Computed values

According to PBEsol ΔSCF on HSE06 geometries, an added F atom (bonded to 1 Al at 1.74 Å; 1.5 Å into the amorphous Al2O3 from the interface) at an O vacancy with added 2 F (charge 0; 0.8 Å into the amorphous Al2O3 from the interface) in a stack of amorphous Al2O3 on bixbyite In2O3(001) (remark: atoms' shifts narrowly missed their lab check; one small model of the interface; includes a wider rearrangement of the stack) has a core-level F 1s binding energy (from the valence band maximum of bixbyite In2O3, calibrated to one measured line) of 683.04 eV.

According to r2SCAN ΔSCF on r2SCAN+rVV10 geometries, an F atom (in F5W; bonded to W, and to Hf of the surface; F-W 1.93 Å, F-surface Hf 2.39 Å) of reacted WF6 (split into F5OW (with O from the slab, on Hf) and F (on Hf)) on bare, unpassivated (001) surface of the monoclinic polymorph of HfO₂ (0.95 nm⁻² coverage) (remark: its lab check passed, but had no case like this; the surface is metastable, as it has a lower form; other products may be lower) has a F 1s BE (vs. E_vac of the adsorbate-free surface, one-point calibration to experiment) of 692.42 eV.